{"formula": "F6 Hg1 Na1 Rb2", "sg": "I4/m", "case": "substitutional Cs impurity at the Rb site (Cs_Rb), 25% Cs", "xc": "HISS", "remark": "doubtful: the average over energy may be far from the value at the Fermi level itself, and can even change the other way", "DOS near E_F (about ±0.4 eV) [states/eV per atom]": 0.273}
{"formula": "AlB2-type YB2", "sg": "P6/mmm", "case": "substitutional Se impurity at the B site (Se_B), 1 in 36", "xc": "MS1", "DOS near E_F (about ±0.4 eV) [states/eV per atom]": 0.292}
{"formula": "Mo1 O8 Ti1 V2", "sg": "Immm", "xc": "r2SCAN+D3(BJ)-ATM", "DOS near E_F (about ±0.4 eV) [states/eV per atom]": 0.382, "spin polarisation of the electronic states near the Fermi level [%]": 97.51, "largest on-site spin moment [Bohr magnetons]": 1.234}
{"formula": "Ga4 Pd1 Sc1", "sg": "P2_1/m", "case": "substitutional Zn impurity at the Ga site (Zn_Ga) (5-fold site), 1 in 16", "xc": "PBEsol", "DOS near E_F (about ±0.4 eV) [states/eV per atom]": 0.307}
{"formula": "C8 Ta5 V1 W2", "sg": "Cm", "case": "neutral C vacancy (Vac_C) (next to 6 Ta), 48-atom cell", "xc": "HSE06", "DOS near E_F (about ±0.4 eV) [states/eV per atom]": 0.277}
{"formula": "N2 Ti4 Zn1", "sg": "Cmcm", "case": "neutral C interstitial defect (C_i), 42-atom cell", "xc": "PBEsol", "DOS near E_F (about ±0.4 eV) [states/eV per atom]": 0.445}
{"formula": "LaYRu2Si2", "sg": "P4mm", "case": "Sr substituting for La, 12.5% Sr", "xc": "r2SCAN", "DOS near E_F (about ±0.4 eV) [states/eV per atom]": 0.599}
{"formula": "Mn1 O4 Sn1 Zn1", "sg": "Imma", "xc": "PBEsol", "DOS near E_F (about ±0.4 eV) [states/eV per atom]": 0.193, "largest on-site spin moment [Bohr magnetons]": 4.121}